Formula  System  Method  Remark  Result
the aqueous oxidation of the Si-Si bond of SiH2-SiH2 in the ring SiH2(SiH2)4 (a cluster model of amorphous silicon) by peracetic acid  3 further explicit waters, etchant at 1 mol/L, multistep oxidation  LC-ωPBE-D3(BJ)/SMD//B3LYP-D4  this method missed its lab check  maximum Gibbs energy rise from the reactants or any minimum to a later transition state at 25 °C 122.0 kJ/mol; log10 of the Eyring rate constant per bond (s⁻¹) at 25 °C and 1 M etchant -8.6
aqueous oxidation of the SiF-Si back bond at a corner site of an H-capped Si10 cluster modelling silicon (111), by H2O2 with HCl  microsolvated by 3 additional waters, 1 M etchant with its components preassociated, oxidation via a stepwise route  r²SCAN-D4/SMD//B3LYP-D4  this method missed its lab check  maximum Gibbs energy rise from the reactants or any minimum to a later transition state at 25 °C 80.7 kJ/mol; log10 of the reaction rate per bond in 1/s from the Eyring equation at 25 °C with the preassociated etchant complex at 1 M -1.3
aqueous-phase H2O2/HF oxidation of the Si–Si bond in a SiH(SiH3)(OH)-SiH3 cluster representing silicon  3 additional explicit water molecules, 1 M preassociated etchant, single-step oxidation  PBE0-D3(BJ)/SMD//B3LYP-D4  this method missed its lab check  maximum Gibbs energy rise from the reactants or any minimum to a later transition state at 25 °C 86.9 kJ/mol; log10 of the reaction rate per bond in 1/s from the Eyring equation at 25 °C with the preassociated etchant complex at 1 M -2.4
aqueous cleavage of the Si-H bond of SiH(CH3)2-H (a cluster model of hydrogen-rich SiC or SiCO) by water  3 additional explicit water molecules, pure water, direct pathway without an adduct  PBE0-D3(BJ)/SMD//B3LYP-D4  this method missed its lab check  maximum Gibbs energy rise from the reactants or any minimum to a later transition state at 25 °C 139.3 kJ/mol; log10 of the Eyring rate constant per bond (s⁻¹) in pure water at 25 °C -11.6
reaction of PO(OH)2-OPO(OH)2 (phosphosilicate glass model cluster) with H3PO4 in water to break the P–O bond  3 further explicit waters, etchant at 1 mol/L, a second alternative to the lowest path found, dissociative path  ωB97M-V/C-PCM//B3LYP-D4  this method missed its lab check; rough, as a constrained structure stands in for a saddle  maximum Gibbs energy rise from the reactants or any minimum to a later transition state at 25 °C 133.4 kJ/mol
Si-O bond-breaking step in wet etching of SiO2 (modeled by the Si(OSiH3)(OH)2-OH cluster) by liquid water  3 additional explicit water molecules, pure water, associative mechanism  PBE0-D3(BJ)/SMD//B3LYP-D4  this method missed its lab check  maximum Gibbs energy rise from the reactants or any minimum to a later transition state at 25 °C 79.2 kJ/mol; log10 of the Eyring rate constant per bond (s⁻¹) in pure water at 25 °C -1.1
the aqueous cleavage of the Si-N bond of Si(NHSiH3)(OH)2-NHSiH3 (a cluster model of silicon nitride) by OH⁻ with N(CH3)4⁺  3 further explicit waters, etchant at 1 mol/L, its parts already together, associative path  PBE0-D3(BJ)/SMD//B3LYP-D4  this method missed its lab check; ωB97M-V's Si-N barriers are far below those from measured etch rates  maximum Gibbs energy rise from the reactants or any minimum to a later transition state at 25 °C 60.6 kJ/mol; log10 of the reaction rate per bond in 1/s from the Eyring equation at 25 °C with the preassociated etchant complex at 1 M 2.2
aqueous reaction in which the HO2⁻ anion oxidizes the silicon–germanium bond of the SiGe model cluster SiF3-Ge(GeH3)3  3 extra explicit H2O, [etchant] = 1 M, multistep oxidation, not the lowest path found  ωB97M-V/C-PCM//B3LYP-D4  this method missed its lab check; rough, as a constrained structure stands in for a saddle; ωB97M-V's barriers for Ge and SiGe are far above those from measured etch rates  maximum Gibbs energy rise from the reactants or any minimum to a later transition state at 25 °C 61.2 kJ/mol
the aqueous cleavage of the Si-O bond of Si(CH3)2-O in the ring Si(CH3)2O(SiH2O)3 (a cluster model of a low-k organosilicate) by acid hydrolysis with H3O⁺  3 further explicit waters, etchant at 1 mol/L, an alternative to the lowest path found, direct path with no adduct  PBE0-D3(BJ)/SMD//B3LYP-D4  this method missed its lab check; probably too high, as the hydronium must stay beside the bond  maximum Gibbs energy rise from the reactants or any minimum to a later transition state at 25 °C 105.4 kJ/mol
aqueous cleavage of the Zn-O bond of Zn(OH)(H2O)2-OIn(OH)2(H2O) (a cluster model of an oxide of In, Ga, Zn or Sn, such as IGZO or ITO) by HF with H3O⁺  3 additional H2O treated explicitly, pre-associated etchant at 1 mol dm⁻³, initial addition of the new group to the metal as an alternative to the lowest route found  ωB97M-V/SMD//B3LYP-D4  this method missed its lab check; the metal has fewer neighbors than in many solids, so may react far more easily than its film; the metal may hold too few waters; ωB97M-V's barriers on metals are below measured ones; forms with a further bridge, which can be much lower, were left out  maximum Gibbs energy rise from the reactants or any minimum to a later transition state at 25 °C 41.3 kJ/mol
cleavage of the Sn-N bond by aqueous F⁻ in the SnF3-NHSn(OH)3 cluster model of an oxidized Sn nitride surface  3 extra explicit H2O, [etchant] = 1 M, incoming ligand coordinates to the metal first  r²SCAN-D4/SMD//B3LYP-D4  this method missed its lab check; a lower path may exist; the metal has fewer neighbors than in many solids, so may react far more easily than its film; the metal may hold too few waters; ωB97M-V's barriers on metals are below measured ones; forms with a further bridge, which can be much lower, were left out  maximum Gibbs energy rise from the reactants or any minimum to a later transition state at 25 °C 111.4 kJ/mol; log10 of the Eyring rate constant per bond (s⁻¹) at 25 °C and 1 M etchant -6.7
Si–C bond cleavage by aqueous F⁻ in the low-k organosilicate cluster model Si(CH3)(OH)2-CH3  +3 explicit H2O, [etchant] = 1 mol/L, alternative to the lowest-barrier path, dissociative  PBE0-D3(BJ)/SMD//B3LYP-D4  this method missed its lab check; rough, as a constrained structure stands in for a saddle  maximum Gibbs energy rise from the reactants or any minimum to a later transition state at 25 °C 195.2 kJ/mol